Crystal	Symmetry	System	Functional	Remark	Average electron effective mass [mₑ]
Ga2SeS	P3m1	+2% uniaxial strain along [11-20], other dimensions held	PBE+D3(BJ)	-	0.16
MgZnGaAl3O8	R3m, No. 160	+0.8% biaxial strain in the (0001) plane	PBEsol	-	0.32
ScGa4Al3N8	Pm, No. 6	-	mBJ	-	0.31
Ga2AlPAs2	C2, No. 5	+0.75% biaxial strain in the (001) plane	PBEsol	-	0.08
SnGe2SiO8	Imm2, No. 44	-	SCAN	-	0.27
NaLi3H8N4	C2, No. 5	at 4.5 GPa	PBE	-	0.53
W2MoS5Se	Cm, No. 8	+2% uniaxial strain along [010], other dimensions held	GFN1-xTB (tight binding)	doubtful	0.83
silicon disulfide (SiS2)	P6_222, No. 180	-	LDA	doubtful	0.31
ordered ZnS0.6Se0.4	R3m, No. 160	+1.2% uniaxial strain along [1-100]	LDA	-	0.14
ordered Ge0.25Si0.75O2	C2, No. 5	-	PBEsol	-	0.60
ordered Mg0.5Hg0.5S	R3m, No. 160	-	LDA	-	0.10
silver(I) carbonate (Ag2CO3)	P2_1/m, No. 11	-	WC	-	0.77
HfTiSnSiO8	I-4m2	-	PBEsol	doubtful	2.17
ordered Ga0.5Al0.5Sb	P-4m2, No. 115	-	optB88-vdW	-	0.02
sodium tetrathiostannate (Na4SnS4)	P-42_1c, No. 114	+2% uniaxial strain along [110], other dimensions held	r²SCAN	-	0.36
Mg2GeSnO6	Cc, No. 9	+1.5% biaxial strain in the (100) plane	PBE	-	0.35